Calculated properties

Crystal & Space group & Case & Method & Remark & Result \\
\hline
CdMgSSe & P3m1, no. 156 & - & MACE-MPA-0 (machine-learned potential) & - & E$_f$ -0.98 eV per atom \\
MoWO$_6$ & P4mm, no. 99 & -2.4% biaxial strain in the (001) plane, other dimensions held & SevenNet-0 (machine-learned potential) & without LO-TO splitting & highest Γ-point phonon frequency 1041 cm^-1 \\
CdZnTe$_2$ & R3m, no. 160 & - & PBE & - & cell parameter a 4.522 Å; cell length c 22.29 Å; mass density 5.466 g cm⁻³; avg. NN distance r$_{NN}$ 2.728 Å \\
monoclinic Cr3Se4 & C2/m & -1% uniaxial strain along [010] & MACE-MPA-0 (machine-learned potential) & - & E$_{strain}$ 0.577 meV/atom; applied uniaxial stress (σ > 0 for tension) -0.921 GPa \\